Simulation summary

[r2SCAN+rVV10] Zn_6 adsorbed on 4H-SiC(0001) precovered with 1 ML of H (one atop each topmost Si), lowest-energy structure lying parallel to the surface: smallest Zn-Zn separation within the cluster = 2.54 Å, distance to the nearest surface H atom = 2.56 Å, net atomic charge summed over the cluster, Bader method = 0.15 e, net Hirshfeld spin moment of the cluster = 0.0 μB, E_adh, frozen free-cluster reference (positive = bound) = 1.07 eV